Q: What does HSE06 with spin–orbit coupling give for Y$_4$C$_7$ (yttrium carbide) (space group No. 14)?
A: The electrical conductivity per relaxation time σ/τ of the undoped material at 300 K is 0.0030 ×10¹⁸ per Ω m s, the electrical conductivity per relaxation time σ/τ of the undoped material at 600 K is 0.19 ×10¹⁸ per Ω m s and the electrical conductivity per relaxation time σ/τ of the undoped material at 900 K is 0.95 ×10¹⁸ per Ω m s.

Q: What does r2SCAN with spin–orbit coupling give for Ba$_2$CaGa$_2$P$_4$ (barium calcium gallium phosphide) (space group No. 12) (remark: The undoped crystal's own electrons and holes change the coefficient by 10 μV/K or more up to 10¹⁹ per cm³ at 600 K and up to 10²⁰ at 900 K, and the second set's often at heavier doping and lower temperature too. Those values, of which some even have their sign reversed, hang on the gap, and on giving electrons and holes the same relaxation time. r2SCAN usually makes a gap too narrow. HSE06 gives these bands a gap of 0.86 eV)?
A: The electrical conductivity per relaxation time σ/τ of the undoped material at 300 K is 0.00031 ×10¹⁸ per Ω m s, the electrical conductivity per relaxation time σ/τ of the undoped material at 600 K is 0.11 ×10¹⁸ per Ω m s and the electrical conductivity per relaxation time σ/τ of the undoped material at 900 K is 0.93 ×10¹⁸ per Ω m s.

Task: estimate the r2SCAN with spin–orbit coupling result for SrAg$_2$F$_8$ (strontium silver fluoride) (space group No. 97).
Answer: electrical conductivity per relaxation time σ/τ of the undoped material at 900 K 5.2e-05 ×10¹⁸ per Ω m s

Q: What does r2SCAN with spin–orbit coupling give for Cu$_2$WTe$_4$ (copper tungsten telluride) (space group No. 121) (remark: The undoped crystal's own electrons and holes change the coefficient by 10 μV/K or more up to 10¹⁸ per cm³ at 600 K and up to 10¹⁹ at 900 K, and the second set's often at heavier doping and lower temperature too. Those values hang on the gap, and on giving electrons and holes the same relaxation time. r2SCAN usually makes a gap too narrow. HSE06 gives these bands a gap of 0.95 eV)?
A: The undoped electrical conductivity over relaxation time along the a axis at 300 K is 9.3e-06 ×10¹⁸ per Ω m s, the undoped electrical conductivity over relaxation time along the a axis at 600 K is 0.018 ×10¹⁸ per Ω m s, the undoped electrical conductivity over relaxation time along the a axis at 900 K is 0.29 ×10¹⁸ per Ω m s, the σ$_{cc}$/τ at zero doping and T = 300 K is 5.6e-06 ×10¹⁸ per Ω m s, the σ$_{cc}$/τ at zero doping and T = 600 K is 0.0059 ×10¹⁸ per Ω m s and the σ$_{cc}$/τ at zero doping and T = 900 K is 0.087 ×10¹⁸ per Ω m s.

Q: What does HSE06 with spin–orbit coupling give for Zn(NH$_3$)$_2$Se$_4$ (space group No. 4)?
A: The relaxation-time-normalized electrical conductivity of the undoped crystal along its most conductive axis at 900 K is 0.00034 ×10¹⁸ per Ω m s, the undoped electrical conductivity over relaxation time along the second principal axis at 900 K is 0.00015 ×10¹⁸ per Ω m s and the intrinsic conductivity per relaxation time σ/τ at 900 K along the least conductive axis is 5.5e-05 ×10¹⁸ per Ω m s.

Task: estimate the r2SCAN with spin–orbit coupling result for Ba$_2$CdUO$_6$ (barium cadmium uranium oxide) (space group No. 225).
Answer: electrical conductivity per relaxation time σ/τ of the undoped material at 900 K 0.00088 ×10¹⁸ per Ω m s

Q: What does r2SCAN with spin–orbit coupling give for CuBSeS (space group No. 9)?
A: The relaxation-time-normalized electrical conductivity of the undoped crystal along its most conductive axis at 900 K is 0.00025 ×10¹⁸ per Ω m s, the undoped electrical conductivity over relaxation time along the second principal axis at 900 K is 0.00019 ×10¹⁸ per Ω m s and the intrinsic conductivity per relaxation time σ/τ at 900 K along the least conductive axis is 0.00013 ×10¹⁸ per Ω m s.

Q: What does HSE06 with spin–orbit coupling give for Sr$_2$Ca$_3$P$_4$ (strontium calcium phosphide) (space group No. 14)?
A: The electrical conductivity per relaxation time σ/τ of the undoped material at 900 K is 0.0021 ×10¹⁸ per Ω m s.

Q: What does r2SCAN with spin–orbit coupling give for Ta$_2$Ni$_3$S$_8$ (tantalum nickel sulfide) (space group No. 55) (remark: The undoped crystal's own electrons and holes change the coefficient by 10 μV/K or more up to 10¹⁹ per cm³ at 600 K and up to 10²⁰ at 900 K, and the second set's often at heavier doping and lower temperature too. Those values, of which some even have their sign reversed, hang on the gap, and on giving electrons and holes the same relaxation time. r2SCAN usually makes a gap too narrow. HSE06 gives these bands a gap of 1.08 eV)?
A: The electrical conductivity per relaxation time σ/τ of the undoped material at 600 K is 0.018 ×10¹⁸ per Ω m s and the electrical conductivity per relaxation time σ/τ of the undoped material at 900 K is 0.28 ×10¹⁸ per Ω m s.

Task: estimate the r2SCAN with spin–orbit coupling result for Li$_4$Sr$_3$Sb$_4$ (lithium strontium antimonide) (space group No. 71) (remark: The undoped crystal's own electrons and holes change the coefficient by 10 μV/K or more up to 10²⁰ per cm³ at 300 K, up to 10²¹ at 600 K and up to 10²¹ at 900 K, and the second set's often at heavier doping and lower temperature too. Those values, of which some even have their sign reversed, hang on the overlap, and on giving electrons and holes the same relaxation time. r2SCAN can close a real gap. HSE06 gives these bands no gap).
Answer: σ$_{cc}$/τ at zero doping and T = 300 K 5.4 ×10¹⁸ per Ω m s, σ$_{cc}$/τ at zero doping and T = 600 K 5.4 ×10¹⁸ per Ω m s and σ$_{cc}$/τ at zero doping and T = 900 K 5.8 ×10¹⁸ per Ω m s

Q: What does r2SCAN with spin–orbit coupling give for Hf$_2$TiNi$_2$Pd$_2$As$_4$ (space group No. 6) (remark: The undoped crystal's own electrons and holes change the coefficient by 10 μV/K or more up to 10²⁰ per cm³ at 300 K, up to 10²¹ at 600 K and up to 10²¹ at 900 K, and the second set's often at heavier doping and lower temperature too. Those values, of which some even have their sign reversed, hang on the overlap, and on giving electrons and holes the same relaxation time. r2SCAN can close a real gap. HSE06 gives these bands no gap)?
A: The relaxation-time-normalized electrical conductivity of the undoped crystal along its most conductive axis at 300 K is 20 ×10¹⁸ per Ω m s, the relaxation-time-normalized electrical conductivity of the undoped crystal along its most conductive axis at 600 K is 25 ×10¹⁸ per Ω m s, the relaxation-time-normalized electrical conductivity of the undoped crystal along its most conductive axis at 900 K is 32 ×10¹⁸ per Ω m s, the undoped electrical conductivity over relaxation time along the second principal axis at 300 K is 10 ×10¹⁸ per Ω m s, the undoped electrical conductivity over relaxation time along the second principal axis at 600 K is 14 ×10¹⁸ per Ω m s and the undoped electrical conductivity over relaxation time along the second principal axis at 900 K is 17 ×10¹⁸ per Ω m s.

Task: estimate the r2SCAN with spin–orbit coupling result for Zr$_2$Ru$_3$Sb$_2$ (zirconium ruthenium antimonide) (space group No. 160) (remark: The undoped crystal's own electrons and holes change the coefficient by 10 μV/K or more up to 10¹⁸ per cm³ at 600 K and up to 10¹⁹ at 900 K, and the second set's often at heavier doping and lower temperature too. Those values hang on the gap, and on giving electrons and holes the same relaxation time. HSE06 gives these bands a gap of 1.15 eV).
Answer: electrical conductivity per relaxation time σ/τ of the undoped material at 600 K 0.019 ×10¹⁸ per Ω m s and electrical conductivity per relaxation time σ/τ of the undoped material at 900 K 0.35 ×10¹⁸ per Ω m s

Q: What does HSE06 with spin–orbit coupling give for BiAs$_2$S$_4$ (space group No. 1)?
A: The relaxation-time-normalized electrical conductivity of the undoped crystal along its most conductive axis at 900 K is 0.0023 ×10¹⁸ per Ω m s, the undoped electrical conductivity over relaxation time along the second principal axis at 900 K is 0.0015 ×10¹⁸ per Ω m s and the intrinsic conductivity per relaxation time σ/τ at 900 K along the least conductive axis is 0.00095 ×10¹⁸ per Ω m s.

Q: What does r2SCAN with spin–orbit coupling give for CdI2-type HfS$_2$ (remark: The undoped crystal's own electrons and holes change the coefficient by 10 μV/K or more up to 10¹⁸ per cm³ at 900 K, and the second set's often at heavier doping and lower temperature too. Those values hang on the gap, and on giving electrons and holes the same relaxation time. r2SCAN usually makes a gap too narrow. HSE06 gives these bands a gap of 1.84 eV)?
A: The undoped electrical conductivity over relaxation time along the a axis at 600 K is 4.2e-05 ×10¹⁸ per Ω m s, the undoped electrical conductivity over relaxation time along the a axis at 900 K is 0.0061 ×10¹⁸ per Ω m s, the σ$_{cc}$/τ at zero doping and T = 600 K is 4.8e-05 ×10¹⁸ per Ω m s and the σ$_{cc}$/τ at zero doping and T = 900 K is 0.0054 ×10¹⁸ per Ω m s.

Q: What does HSE06 with spin–orbit coupling give for SrSnSeS (space group No. 25)?
A: The σ$_{cc}$/τ at zero doping and T = 300 K is 0.00013 ×10¹⁸ per Ω m s, the σ$_{cc}$/τ at zero doping and T = 600 K is 0.030 ×10¹⁸ per Ω m s and the σ$_{cc}$/τ at zero doping and T = 900 K is 0.23 ×10¹⁸ per Ω m s.

Task: estimate the r2SCAN with spin–orbit coupling result for Cu$_2$CdSiTeSe$_3$ (space group No. 8) (remark: The undoped crystal's own electrons and holes change the coefficient by 10 μV/K or more up to 10¹⁸ per cm³ at 600 K and up to 10¹⁹ at 900 K, and the second set's often at heavier doping and lower temperature too. Those values, of which some even have their sign reversed, hang on the gap, and on giving electrons and holes the same relaxation time. r2SCAN usually makes a gap too narrow. HSE06 gives these bands a gap of 1.28 eV).
Answer: relaxation-time-normalized electrical conductivity of the undoped crystal along its most conductive axis at 600 K 0.0089 ×10¹⁸ per Ω m s, relaxation-time-normalized electrical conductivity of the undoped crystal along its most conductive axis at 900 K 0.15 ×10¹⁸ per Ω m s, undoped electrical conductivity over relaxation time along the second principal axis at 600 K 0.0083 ×10¹⁸ per Ω m s, undoped electrical conductivity over relaxation time along the second principal axis at 900 K 0.13 ×10¹⁸ per Ω m s, intrinsic conductivity per relaxation time σ/τ at 600 K along the least conductive axis 0.0073 ×10¹⁸ per Ω m s and intrinsic conductivity per relaxation time σ/τ at 900 K along the least conductive axis 0.11 ×10¹⁸ per Ω m s

Q: What does r2SCAN with spin–orbit coupling give for Pb6S5 (space group C2/m) (remark: The undoped crystal's own electrons and holes change the coefficient by 10 μV/K or more up to 10²⁰ per cm³ at 300 K, up to 10²⁰ at 600 K and up to 10²¹ at 900 K, and the second set's often at heavier doping and lower temperature too. Those values, of which some even have their sign reversed, hang on the overlap, and on giving electrons and holes the same relaxation time. r2SCAN can close a real gap. HSE06 gives these bands no gap)?
A: The electrical conductivity per relaxation time σ/τ of the undoped material at 300 K is 34 ×10¹⁸ per Ω m s, the electrical conductivity per relaxation time σ/τ of the undoped material at 600 K is 44 ×10¹⁸ per Ω m s and the electrical conductivity per relaxation time σ/τ of the undoped material at 900 K is 54 ×10¹⁸ per Ω m s.

Task: estimate the HSE06 with spin–orbit coupling result for BaAg2SnSe2S2 (space group C2).
Answer: electrical conductivity per relaxation time σ/τ of the undoped material at 600 K 4.2e-05 ×10¹⁸ per Ω m s and electrical conductivity per relaxation time σ/τ of the undoped material at 900 K 0.0029 ×10¹⁸ per Ω m s

Q: What does r2SCAN with spin–orbit coupling give for Ba$_3$LaIrO$_6$ (barium lanthanum iridium oxide) (space group No. 167) (remark: The holes are so heavy that they may hop rather than move in bands, which the calculation assumes)?
A: The electrical conductivity per relaxation time σ/τ of the undoped material at 900 K is 0.00033 ×10¹⁸ per Ω m s.

Q: What does r2SCAN with spin–orbit coupling give for Ba2Ag2ZnO2Se2 (space group Cmce)?
A: The undoped electrical conductivity over relaxation time along the a axis at 900 K is 0.00052 ×10¹⁸ per Ω m s, the intrinsic σ/τ along b at 900 K is 0.00073 ×10¹⁸ per Ω m s and the σ$_{cc}$/τ at zero doping and T = 900 K is 0.00073 ×10¹⁸ per Ω m s.

Task: estimate the r2SCAN with spin–orbit coupling result for Ca$_2$Bi$_2$O$_2$Se$_3$ (space group No. 12) (remark: The undoped crystal's own electrons and holes change the coefficient by 10 μV/K or more up to 10¹⁸ per cm³ at 900 K, and the second set's often at heavier doping and lower temperature too. Those values hang on the gap, and on giving electrons and holes the same relaxation time. r2SCAN usually makes a gap too narrow. HSE06 gives these bands a gap of 0.97 eV).
Answer: electrical conductivity per relaxation time σ/τ of the undoped material at 600 K 0.0034 ×10¹⁸ per Ω m s and electrical conductivity per relaxation time σ/τ of the undoped material at 900 K 0.088 ×10¹⁸ per Ω m s

Q: What does r2SCAN with spin–orbit coupling give for Al$_3$BC (space group No. 194) (remark: The undoped crystal's own electrons and holes change the coefficient by 10 μV/K or more up to 10¹⁸ per cm³ at 600 K and up to 10¹⁹ at 900 K, and the second set's often at heavier doping and lower temperature too. Those values hang on the gap, and on giving electrons and holes the same relaxation time. r2SCAN usually makes a gap too narrow. HSE06 gives these bands a gap of 0.99 eV)?
A: The undoped electrical conductivity over relaxation time along the a axis at 600 K is 0.015 ×10¹⁸ per Ω m s, the undoped electrical conductivity over relaxation time along the a axis at 900 K is 0.26 ×10¹⁸ per Ω m s, the σ$_{cc}$/τ at zero doping and T = 600 K is 0.0049 ×10¹⁸ per Ω m s and the σ$_{cc}$/τ at zero doping and T = 900 K is 0.086 ×10¹⁸ per Ω m s.

Task: estimate the r2SCAN with spin–orbit coupling result for USb$_2$O$_6$ (space group No. 12) (remark: The undoped crystal's own electrons and holes change the coefficient by 10 μV/K or more up to 10¹⁸ per cm³ at 900 K, and the second set's often at heavier doping and lower temperature too. Those values hang on the gap, and on giving electrons and holes the same relaxation time. r2SCAN usually makes a gap too narrow. HSE06 gives these bands a gap of 2.43 eV).
Answer: relaxation-time-normalized electrical conductivity of the undoped crystal along its most conductive axis at 900 K 0.015 ×10¹⁸ per Ω m s, undoped electrical conductivity over relaxation time along the second principal axis at 900 K 0.0096 ×10¹⁸ per Ω m s and intrinsic conductivity per relaxation time σ/τ at 900 K along the least conductive axis 0.0056 ×10¹⁸ per Ω m s

Q: What does HSE06 with spin–orbit coupling give for Cd$_2$OS (space group No. 36)?
A: The electrical conductivity per relaxation time σ/τ of the undoped material at 600 K is 0.00025 ×10¹⁸ per Ω m s and the electrical conductivity per relaxation time σ/τ of the undoped material at 900 K is 0.014 ×10¹⁸ per Ω m s.

Q: What does r2SCAN with spin–orbit coupling give for Cu$_2$MgSiSe$_2$S$_2$ (space group No. 42)?
A: The electrical conductivity per relaxation time σ/τ of the undoped material at 900 K is 0.00026 ×10¹⁸ per Ω m s.

Task: estimate the r2SCAN with spin–orbit coupling result for Al2SbP (space group P-4m2) (remark: The undoped crystal's own electrons and holes change the coefficient by 10 μV/K or more up to 10¹⁸ per cm³ at 900 K, and the second set's often at heavier doping and lower temperature too. Those values hang on the gap, and on giving electrons and holes the same relaxation time. r2SCAN usually makes a gap too narrow. HSE06 gives these bands a gap of 1.05 eV).
Answer: electrical conductivity per relaxation time σ/τ of the undoped material at 600 K 0.0016 ×10¹⁸ per Ω m s and electrical conductivity per relaxation time σ/τ of the undoped material at 900 K 0.043 ×10¹⁸ per Ω m s

Q: What does HSE06 with spin–orbit coupling give for BaCa$_2$Sb$_2$ (barium calcium antimonide) (space group No. 164)?
A: The undoped electrical conductivity over relaxation time along the a axis at 900 K is 0.00046 ×10¹⁸ per Ω m s and the σ$_{cc}$/τ at zero doping and T = 900 K is 0.00032 ×10¹⁸ per Ω m s.

Q: What does r2SCAN with spin–orbit coupling give for SrPdPt$_2$O$_6$ (strontium palladium platinum oxide) (space group No. 65) (remark: The undoped crystal's own electrons and holes change the coefficient by 10 μV/K or more up to 10¹⁸ per cm³ at 300 K, up to 10²⁰ at 600 K and up to 10²⁰ at 900 K, and the second set's often at heavier doping and lower temperature too. Those values hang on the gap, and on giving electrons and holes the same relaxation time. r2SCAN usually makes a gap too narrow. HSE06 gives these bands a gap of 1.67 eV)?
A: The σ$_{cc}$/τ at zero doping and T = 300 K is 0.0027 ×10¹⁸ per Ω m s, the σ$_{cc}$/τ at zero doping and T = 600 K is 0.35 ×10¹⁸ per Ω m s and the σ$_{cc}$/τ at zero doping and T = 900 K is 2.1 ×10¹⁸ per Ω m s.

Q: What does r2SCAN with spin–orbit coupling give for Sr2BiInO6 (space group P21/c)?
A: The electrical conductivity per relaxation time σ/τ of the undoped material at 900 K is 0.00099 ×10¹⁸ per Ω m s.

Q: What does HSE06 with spin–orbit coupling give for TaNiB$_2$ (tantalum nickel boride) (space group No. 62)?
A: The σ$_{cc}$/τ at zero doping and T = 300 K is 100 ×10¹⁸ per Ω m s, the σ$_{cc}$/τ at zero doping and T = 600 K is 100 ×10¹⁸ per Ω m s and the σ$_{cc}$/τ at zero doping and T = 900 K is 110 ×10¹⁸ per Ω m s.

Q: What does r2SCAN with spin–orbit coupling give for ThReB$_4$ (thorium rhenium boride) (space group No. 65) (remark: The undoped crystal's own electrons and holes change the coefficient by 10 μV/K or more up to 10²¹ per cm³ at 300 K, up to 10²¹ at 600 K and up to 10²¹ at 900 K, and the second set's often at heavier doping and lower temperature too. Those values, of which some even have their sign reversed, hang on the overlap, and on giving electrons and holes the same relaxation time. r2SCAN can close a real gap. HSE06 gives these bands no gap)?
A: The electrical conductivity per relaxation time σ/τ of the undoped material at 300 K is 170 ×10¹⁸ per Ω m s, the electrical conductivity per relaxation time σ/τ of the undoped material at 600 K is 170 ×10¹⁸ per Ω m s and the electrical conductivity per relaxation time σ/τ of the undoped material at 900 K is 170 ×10¹⁸ per Ω m s.

Q: What does HSE06 with spin–orbit coupling give for WGe$_2$ (tungsten germanide) (space group No. 62)?
A: The σ$_{cc}$/τ at zero doping and T = 300 K is 38 ×10¹⁸ per Ω m s, the σ$_{cc}$/τ at zero doping and T = 600 K is 38 ×10¹⁸ per Ω m s and the σ$_{cc}$/τ at zero doping and T = 900 K is 39 ×10¹⁸ per Ω m s.